Computed values

With rev-vdW-DF2//r²SCAN+rVV10, we obtain for AsEt3 adsorbed on hydroxylated α-Al2O3(0001), with 15.3 bridging OH per nm² (coverage 0.73 per nm², intact) (remark: not checked against measurements) an adsorption energy, negative when adsorption is favourable of -0.64 eV.
With transition-state theory on optB88-vdW//r²SCAN+rVV10, we obtain for the reaction [C6H15O3Si]* + MoO2Cl2 → Cl* + [C6H15O3Si]MoO2Cl* at a full inhibitor layer of trimethoxy(propyl)silane (bound by Si(nPr)(OMe)3 → SiC6H15O3* + ½ H2; 1.8 per nm²) on bare Pt(111) slab (1.67 nm² surface unit cell, gas-phase pressure of 10 Pa) (remark: not checked against measurements; from a constrained structure, not a true saddle; the top may be a constrained point on the way into the layer; with estimated vibrations) a log10(k/s⁻¹) from the adsorbed state at 400 °C of 10.5.
Calculations on the gas-phase reaction Hf(MeCp)2(CH3)2 + Si(NH2)4 → Hf(NHSi(NH2)3)(MeCp)(CH3)2 + MeCpH (second reactant: a molecular model of an amino group; surface modeled: silicon nitride; MeCpH: 1-methylcyclopentadiene) with transition-state theory with Eckart tunneling on PW6B95-D3(BJ)//ωB97X-D3(BJ) (remark: not checked against measurements; another of the model's groups binds in the highest saddle, which may lie too low) yield a log10 rate constant (cm3 molecule-1 s-1, 100 °C, high-P limit) of -28.4, a log10 rate constant (cm3 molecule-1 s-1, 200 °C, high-P limit) of -25.9, a log10 rate constant (cm3 molecule-1 s-1, 300 °C, high-P limit) of -24.3 and a log10 rate constant (cm3 molecule-1 s-1, 400 °C, high-P limit) of -23.1.
Calculations on the isolated neutral Ne–Nb diatomic system (lowest-lying state found, measured from the free-atom dissociation limit) with scalar-relativistic CCSD(T) (remark: not checked against measurements) yield an interatomic potential at 2.2 Å of 0.346 eV, an interatomic potential at 2.4 Å of 0.168 eV and an interatomic potential at 2.6 Å of 0.096 eV.
Calculations on dissociative attachment (e + TiBr → Ti + Br⁻, gas phase) with PBE0-D3(BJ)//ωB97X-D3(BJ) (remark: not checked against measurements; a ground state's spin is unsure) yield a reaction threshold energy from thermochemistry at 0 K of 0.82 eV.
Calculations on the Cu vacancy on Al/Cu-terminated C2/m CuAl(100) (ideal cut, lowest-energy termination, cell with β = 125°) with r2SCAN meta-GGA (remark: not checked against measurements; this ideal face wouldn't be stable in equilibrium) yield a Vineyard attempt frequency along [0-10] of 93 THz and an imaginary frequency at the top of the migration barrier along [0-10], given as a positive number of 2.1 THz.
Calculations on an H atom (neighbours Ga at 1.67 Å (which has 4 O), In at 2.06 Å (5 O); nearest O at 2.52 and 2.64 Å) at an O vacancy holding one H (charge +1; as H on metal; the missing O was bonded to 3 In and 1 Ga; nearest metals Ga at 1.7 Å, In at 2.3 Å, In at 2.6 Å, In at 2.7 Å and In at 3.3 Å) in amorphous multicomponent oxide with In, Ga and Zn cations in a mole ratio of 3:1:1 with LAK on r²SCAN geometries (remark: such values missed their lab check, which had only other elements; a learned potential made the glass) yield a ²H quadrupole coupling constant C_Q of 0.056 MHz and an EFG asymmetry parameter η of 0.26.
Calculations on an In atom (with a share of the trapped electrons; neighbours O at 2.00, 2.25 and 2.39 Å; nearest metal In at 2.85 Å; 1.54 Å from the defect) at an O vacancy (charge 0; the missing O was bonded to 2 In, 1 Ga and 1 Zn; nearest metals In at 1.5 Å, In at 1.7 Å, Ga at 2.3 Å, Zn at 2.9 Å and Ga at 3.4 Å) in amorphous multicomponent oxide with In, Ga and Zn cations in a mole ratio of 3:1:2 with HSE06 on r²SCAN geometries (remark: such values missed their lab check, which had only other elements; a learned potential made the glass; includes a lasting rearrangement of the glass) yield a ¹¹⁵In nuclear quadrupole coupling constant (C_Q) of -593 MHz and an EFG asymmetry parameter η of 0.51.
With PBE0-D3(BJ), we obtain for the gas-phase reaction MgCp(SiMe3) → MgCp + SiMe3 a length of the Mg-Si bond to the dissociating ligand before dissociation of 2.581 angstrom, a cumulative Wiberg-Mayer bond order of the leaving ligand to the remaining fragment of 0.73, a relaxed stretching force constant of the bond being broken of 95 N/m, a Bader charge of the leaving ligand in the reactant of -0.64 e and a bond snapping energy (electronic, unrelaxed fragments) of 239 kJ/mol.
With ωB97M-V/C-PCM//B3LYP-D4, we obtain for the reaction of SiH3F with H2O in water to give HF and SiH3(OH) (purely implicit solvation in pure water, undissociated molecules at 1 M) (remark: checked against only a few measurements) a reaction Gibbs energy Δ_rG at 25 °C of 29.6 kJ/mol.
Calculations on the gas-phase reaction SiCl3N(C(CH3)(NCH(CH3)2))(CH(CH3)2) → SiCl3N(C(CH3)(NCH(CH3)2))(CHCH3) + CH3 with ωB97M(2)//PBE0-D3(BJ) (remark: not checked against measurements) yield an enthalpy of reaction at 298 K of 331.7 kJ/mol.
Calculations on F on O's site in ferroelectric LiTaO3 in R3c with r2SCAN meta-GGA yield a Bader charge of the F atom in charge state +1 of -0.82 e.